Simulation summary

r²SCAN+rVV10 predicts that BiScTe3 (space group R3m) has an energy separation to the next conduction band at the CBM of 0.54 eV, a smallest separation ΔE_min to the next band for near-edge hole states of 0.29 eV, a smallest principal effective mass of holes of 0.37 m0, a hole effective mass in the heaviest direction of 0.62 m0, a depth of the highest opposite-spin valence state below the valence band maximum of 0.00 eV and an energy separation between the highest and second-highest valence bands at the VBM k-point of 0.36 eV.

r2SCAN predicts that double perovskite Ba2DySbO6 has an energy separation to the next conduction band at the CBM of 0.59 eV, a smallest separation ΔE_min to the next band for near-edge hole states of 0.00 eV, a smallest principal effective mass of holes of 2.23 m0, a hole effective mass in the heaviest direction of 2.23 m0, a depth of the highest opposite-spin valence state below the valence band maximum of 0.00 eV and an energy separation between the highest and second-highest valence bands at the VBM k-point of 0.00 eV.

r2SCAN predicts that MgS (space group F-43m) has an energy separation to the next conduction band at the CBM of 4.44 eV, a smallest separation ΔE_min to the next band for near-edge hole states of 0.00 eV, a smallest principal effective mass of holes of 1.58 m0, a hole effective mass in the heaviest direction of 1.58 m0, a depth of the highest opposite-spin valence state below the valence band maximum of 0.00 eV and an energy separation between the highest and second-highest valence bands at the VBM k-point of 0.00 eV.

r2SCAN predicts that dolomite-type CaSn(BO3)2 has an energy separation to the next conduction band at the CBM of 2.82 eV, a smallest separation ΔE_min to the next band for near-edge hole states of 0.02 eV, a smallest principal effective mass of holes of 2.47 m0, a hole effective mass in the heaviest direction of 9.25 m0, a depth of the highest opposite-spin valence state below the valence band maximum of 0.00 eV and an energy separation between the highest and second-highest valence bands at the VBM k-point of 0.32 eV.

r2SCAN gives La2ZnO4 (space group Pnma) an energy separation to the next conduction band at the CBM of 1.01 eV, a smallest separation ΔE_min to the next band for near-edge hole states of 0.00 eV, a smallest principal effective mass of holes of 1.52 m0, a hole effective mass in the heaviest direction of 7.18 m0, a depth of the highest opposite-spin valence state below the valence band maximum of 0.00 eV and an energy separation between the highest and second-highest valence bands at the VBM k-point of 0.09 eV.

r2SCAN gives Na2SnTeO6 (space group P21/c) an energy separation to the next conduction band at the CBM of 2.75 eV, a smallest separation ΔE_min to the next band for near-edge hole states of 0.00 eV, a smallest principal effective mass of holes of 3.47 m0, a hole effective mass in the heaviest direction of 6.18 m0, a depth of the highest opposite-spin valence state below the valence band maximum of 0.00 eV and an energy separation between the highest and second-highest valence bands at the VBM k-point of 0.01 eV.